DFT results

- PtPb2 intermetallic (I4/mmm): PBE DOS within ~0.2 eV of EF 0.605 states/eV per atom, average electron speed at the Fermi level 7.503 10⁵ m/s
- IrCu2Al3 (Fmm2), at 6 GPa: LDA DOS within ~0.2 eV of EF 0.317 states/eV per atom
- Nb3Ti2CN4 (Immm): PBEsol DOS within ~0.2 eV of EF 0.420 states/eV per atom
- CrAlB3 (Cm), -3% biaxial strain in the (001) plane, other dimensions held: SCAN (remark: doubtful) DOS within ~0.2 eV of EF 0.142 states/eV per atom